Compound & Symmetry & Case & Functional & Remark & Result & experiment \\
\hline
ordered InSe0.5S0.5 & Pmn21 & - & DFT (PBEsol) & - & hole effective mass m_h* harmonically averaged over directions 0.294 m_0; G_Hill 19.51 GPa; isotropic Young's modulus in the Voigt–Reuss–Hill (VRH) scheme 48.64 GPa; highest Γ-point phonon frequency of the simulation cell 295.8 cm-1; energy relative to the composition-weighted average of InS and InSe in their Pnnm forms 6.350 meV/atom; Poisson's ratio (Voigt–Reuss–Hill average) 0.247 & - \\
WMoS2Te2 & P3m1 & neutral vacancy on the W sublattice (VW), vs. pure elements, 24 atoms/cell & DFT (PBE) & doubtful: it includes the strain energy of another functional's geometry & formation enthalpy 2.96 eV & - \\
ordered AlSe0.5S0.5 & Pmn21 & (100) surface plane, 9.4 Å thick & HSE06@PBE & - & valence band maximum below the vacuum level 5.62 eV & - \\
In6Al & C2/m & (100) surface plane, 11.7 Å thick & r2SCAN meta-GGA & - & density of states within about 0.2 eV of the Fermi energy 0.432 states/eV per atom & - \\
In6Te2Se3S & Cm & two-dimensional structure, 1 monolayer & PET-OMAD-S+D3(BJ) (machine-learned potential) & - & formation energy from the elements -0.26 eV/atom & - \\
corundum-type diindium trisulfide & - & (0001) surface plane, 8.9 Å thick & DFT (PBE) & - & γ_surf 0.04 J/m^2 & - \\
CdAl7 & P2/m & - & DFT (PBE) & - & compression modulus 69 GPa & - \\
MgCd2O3 & P3m1 & (11-20) surface plane, 3.5 Å thick & r2SCAN meta-GGA & - & valence band maximum below the vacuum level 5.71 eV & - \\
MoNi & P4/mmm & - & SevenNet-l3i5 (machine-learned potential) & - & lowest ω_opt(Γ) (< 0 if imaginary) 137.5 cm-1 & - \\
InGaAlAs3 & P3m1 & neutral Al-on-In antisite, 24-atom cell, from the pure elements & RPBE & doubtful: it includes the strain energy of another functional's geometry & formation enthalpy -0.69 eV & - \\
CoCrSi2 & P21 & (001) surface plane, 9.0 Å thick & DFT (PBEsol) & - & density of states within about 0.2 eV of the Fermi energy 0.633 states/eV per atom; spin polarisation of the electronic states near the Fermi level -32.03 %; maximum site-projected spin moment 2.449 Bohr magnetons & - \\
Ga2SeS & P-3m1 & sheet, 2 layers & HSE06@PBE & - & valence band maximum below the vacuum level 6.07 eV & - \\
TiNbRu4Al2 & R-3m & neutral Ti on the Nb site (TiNb), 32-site supercell & DFT-LDA & doubtful & density of states within about 0.4 eV of the Fermi energy 0.536 states/eV per atom & - \\
CdInAlO4 & R3m & (11-20) surface plane, 5.0 Å thick & PBE+D3 & - & electron affinity 4.66 eV & - \\
LaY & R3m & (11-20) surface plane, 7.4 Å thick & DFT (PBE) & - & vacuum work function 2.82 eV & - \\
GeBi2Te4 & R3m & - & HSE06 hybrid DFT & doubtful: the step to a band edge, which was taken from another method's bands, may not hold here & calculated VBM–CBM gap 0.49 eV & GeBi2Te4 (R-3m): band gap = 0.2 eV (0 K) \\
α-beryllium monoxide & - & (11-20) surface plane, 5.4 Å thick & DFT (PBEsol) & - & average nearest-neighbour interatomic distance 1.560 angstrom; slab thickness between the outermost nuclei 3.989 angstrom; separation of the closest pair of atoms 1.524 angstrom & - \\
tin(IV) oxide & - & thin film exposing the (001) face, around 8 Å in thickness & DFT (PBEsol) & - & unit-cell parameter a 4.735 angstrom; length of lattice vector b 5.742 angstrom; average nearest-neighbour interatomic distance 2.016 angstrom; vertical height h between the lowest and highest atoms 7.088 angstrom & - \\
ordered In0.5Ga0.5Te & - & neutral In on the Te site (InTe) (next to 3 Ga) in a sheet, vs. pure elements, 36 atoms/cell & PET-OMat-S+D3(BJ) (machine-learned potential) & - & formation enthalpy 1.89 eV & - \\
NaLiTa2O6 & R3 & - & DFT (PBEsol) & doubtful: it includes the strain energy of another functional's geometry & formation energy from the elements -2.66 eV/atom & - \\
chromium(II) telluride & - & thin film exposing the (10-10) face, ca. 10 Å thick, outermost tellurium exchanged for selenium & DFT-LDA & - & vacuum work function 4.51 eV & - \\
CsK & Pm-3m & - & SCAN & - & density of states within about 0.4 eV of the Fermi energy 0.907 states/eV per atom & - \\
Ga7Te10 & R32 & neutral vacancy on the Te sublattice (VTe) (site 3 of 5), 34-atom host supercell, Te-rich regime & DFT (PBE) & - & formation enthalpy 1.49 eV & - \\
Al3InN4 & P3m1 & - & DFT (PBE) & doubtful: the cell and its end members may not have kept one structure & energy relative to the composition-weighted average of AlN and InN in their P63mc forms 95.74 meV/atom & - \\